First-principles data

sphalerite-type cadmium(II) telluride, B replacing Cd (B<sub>Cd</sub>) by HSE06 (remark: this method missed its lab check) => highest stable charge 1 e, lowest stable charge 0.00 e
GaAl3P4 (space group P-43m), interstitial Mg, an ordered alloy by r²SCAN with HSE06 band edges (remark: a further charge may be stable; a lower state may be missing) => highest stable charge 2 e, lowest stable charge 0.00 e
InAlP2 (space group P-4m2), Cu on In's site by HSE06 (remark: a further charge may be stable; this method missed its lab check) => highest stable charge 0.00 e, lowest stable charge -2 e
Al<sub>8</sub>SbAs<sub>7</sub> (space group F-43m), Si replacing Sb (Si<sub>Sb</sub>), ordered phase of the alloy by DD-RSH-CAM (remark: a further charge may be stable; this method missed its lab check) => highest stable charge 0.00 e, lowest stable charge -1 e
Ga<sub>3</sub>AlP<sub>4</sub> (space group P-43m), B replacing P (B<sub>P</sub>), ordered phase of the alloy by r²SCAN with HSE06 band edges (remark: a further charge may be stable) => highest stable charge 0.00 e, lowest stable charge -2 e
MgZn7Se8 (space group F-43m), interstitial H, an ordered alloy by r²SCAN with HSE06 band edges (remark: a lower state may be missing) => highest stable charge 1 e, lowest stable charge -1 e
corundum (aluminum(III) oxide), Ba replacing Al (Ba<sub>Al</sub>) by DD-RSH-CAM (remark: a charge may not be stable; a lower state may be missing; a further charge may be stable; this method missed its lab check) => highest stable charge 2 e
orthorhombic diantimony triselenide (space group Pnma), C replacing Se (C<sub>Se</sub>), at the 4c position, 3 × Sb at ⟨d⟩ = 2.87 Å by DD-RSH-CAM (remark: a further charge may be stable) => highest stable charge 4 e, lowest stable charge -2 e
Zn2SnO4 (space group P4122), Sc on Sn's site by HSE06 (remark: not checked against measurements) => highest stable charge 1 e, lowest stable charge -1 e
MgZnO<sub>2</sub> (space group Pmc2<sub>1</sub>), Pb replacing Mg (Pb<sub>Mg</sub>), ordered phase of the alloy by r²SCAN with HSE06 band edges (remark: a further charge may be stable) => highest stable charge 2 e, lowest stable charge 0.00 e
rhombohedral lanthanum aluminium oxide (space group R-3c), C at an interstitial site (C<sub>i</sub>) by HSE06 (remark: a lower state may be missing; a further charge may be stable; this method missed its lab check) => highest stable charge 4 e, lowest stable charge -2 e
stibnite diantimony trisulfide (space group Pnma), P replacing S (P<sub>S</sub>), at the 4c position, 3 × Sb at ⟨d⟩ = 2.72 Å by r²SCAN+rVV10 with HSE06 band edges (remark: a further charge may be stable; this method missed its lab check) => highest stable charge 5 e, lowest stable charge -1 e